Computed values

| Crystal | Space group | Theory | Density of states at the Fermi energy [per eV per atom] |
|---|---|---|---|
| BiMn4Se8 | R-3m | r2SCAN+rVV10 | 0.30 |
| Y₄MgNi | No. 216 | r²SCAN | 1.08 |
| Hf2AuAl | Amm2 | r²SCAN | 0.79 |
| Mn₅Co₄Ru | No. 123 | r²SCAN | 0.69 |